First-principles data

According to r2SCAN+rVV10 with HSE06 band edges, a Pnma YScO₃(110)/R3̄ MgTiO₃(011̄2) junction has a barrier height for holes going from YScO₃ to MgTiO₃ of 0.70 eV and a barrier height for electrons going from MgTiO₃ to YScO₃ of 1.74 eV.
According to r²SCAN, ScCu2Ga on c-BN(110) has a specific interface energy γ_i of 2.70 J m-2.
At the r2SCAN+rVV10 with HSE06 band edges level, P-4m2 AlInP2(112) [zincblende (110)] on I-42d CuAlSe2(110), fit 2 (remark: not checked against measurements) shows a barrier height for holes going from AlInP₂ to CuAlSe₂ of 0.08 eV and a barrier height for electrons going from CuAlSe₂ to AlInP₂ of -0.05 eV.
According to HSE06 + spin-orbit coupling, the Ge/In₀.₁₂₅Ga₀.₈₇₅As₀.₅₆₂₅P₀.₄₃₇₅ heterojunction, (110) orientation, at the in-plane lattice constant of GaAs (remark: this method failed a lab check: barrier for electrons) has a barrier height for electrons going from Ge to In₀.₁₂₅Ga₀.₈₇₅As₀.₅₆₂₅P₀.₄₃₇₅ of 0.093 eV.
According to r2SCAN with HSE06 band edges, ScRu on SiGe(110) (remark: this method failed its lab check) has an n-type SBH of 0.50 eV and a p-type SBH of 0.53 eV.
At the r2SCAN+rVV10 level, Im3̄m Nb(110)/C2/c BeP₂(111̄) (remark: this method failed a lab check: work of separation) shows a work of separation per unit area of 2.58 J m-2.
According to r2SCAN+rVV10 with HSE06 band edges, Pm-3m K3AuO(110) on R-3c AlF3(01-12) has a barrier height for holes going from K₃AuO to AlF₃ of 9.29 eV and a barrier height for electrons going from AlF₃ to K₃AuO of -0.05 eV.
At the r²SCAN level, Rh on Ga2AsP(110) shows a specific interface energy γ_i of -0.90 J m-2.
According to r2SCAN+rVV10 with HSE06 band edges, the As(0001)–ML α-In₂Se₃ (tetrahedral In down) interface (remark: this method failed a lab check: a barrier's change between two contacts, against spectra) has an n-type SBH of 0.716 eV and a p-type SBH of 0.821 eV.
According to r²SCAN, the interface between Re₃B and Si(100) has a specific interface energy γ_i of 1.19 J m-2.
According to r2SCAN+rVV10, Pm3̄m ScPd₃(100)/P4₂/mnm MgF₂(110) has a shortest interatomic distance across the interface of 2.06 Å and an interfacial dipole energy of -0.15 eV.
According to r2SCAN+rVV10, P42/mnm MnO2(100) on Fd-3m Ge(100) has a shortest interatomic distance across the interface of 1.81 Å and an interfacial dipole energy of 2.43 eV.
At the a dielectric-dependent hybrid + spin-orbit coupling level, the LaAlO₃/AgSbO₃ heterojunction, (001) orientation, at the in-plane lattice constant of LaAlO₃ shows a barrier height for holes going from LaAlO₃ to AgSbO₃ of -0.728 eV, a theoretical E_g(LaAlO₃) of 5.680 eV and a theoretical E_g(AgSbO₃) of 1.237 eV.
According to r2SCAN+rVV10, Fddd TiGe₂(111)/Pnma GeSe(100) has a shortest interatomic distance across the interface of 2.71 Å and an interfacial dipole energy of 0.09 eV.
According to r²SCAN, Cd replacing Ga or In at the interface of In₀.₂₅Ga₀.₇₅N grown on GaN(0001) (2.85×10¹⁴ per cm²) (remark: a nearly equal site gives another shift) has a ΔE (substituting for In in bulk In₀.₂₅Ga₀.₇₅N, relative to the main interface site) of -0.06 eV.
At the r2SCAN with HSE06 band edges level, the interface between YGe and Ga₂AsSb(001) (remark: this method failed its lab check) shows an n-type SBH of -0.15 eV and a p-type SBH of 0.56 eV.